Calculated properties

We ran vdW-DF2 on Sc2Ti2O7 (space group C2/m) and found that its cell volume per atom is 13.9 A^3/atom.

When In2AlAs2Sb (space group P3m1) (under 6 GPa pressure) is calculated with SevenNet-0 (machine-learned potential), the lowest zone-center optical phonon frequency (negative if imaginary) is 26.79 cm-1.